Simulation summary

formula & method & remark & result \\
\hline
one H substituting for O in amorphous In-Ga-Sn oxide (In:Ga:Sn = 1:1:1) & HSE06 hybrid DFT & a learned potential made the glass; not checked against measurements; the RPA puts such levels lower in energy; some of its traps are shallow in r2SCAN, and may ionise in a larger cell; at some sites another trap is over 1 eV lower & standard deviation of the (+1/-1) charge transition level over sites 0.24 eV; standard deviation of the (+1/-1) charge transition level over sites, after any downhill hop in each charge state 0.34 eV \\
one H substituting for O in amorphous In-Al-Zn oxide (In:Al:Zn = 3:1:2) & DD-PBE0 & a learned potential made the glass; not checked against measurements; some of its traps are shallow in r2SCAN, and may ionise in a larger cell; at some sites another trap is over 1 eV lower & standard deviation of the (+1/-1) charge transition level over sites 0.16 eV; standard deviation of the (+1/-1) charge transition level over sites, after any downhill hop in each charge state 0.22 eV \\
interstitial H in amorphous In-Al oxide (In:Al = 2:1) & HISS & a learned potential made the glass; not checked against measurements; some of its traps are shallow in r2SCAN, and may ionise in a larger cell & standard deviation of the (+1/-1) charge transition level over sites 0.25 eV; standard deviation of the (+1/-1) charge transition level over sites, after any downhill hop in each charge state 0.26 eV \\
H_i in a-Ga-Sn-O (Ga:Sn = 1:1) & r2SCAN meta-GGA & a learned potential made the glass; not checked against measurements; the RPA puts such levels lower in energy & site-to-site standard deviation of the charge transition level ε(+1/-1) with the -1 state restricted to the hydride 0.22 eV \\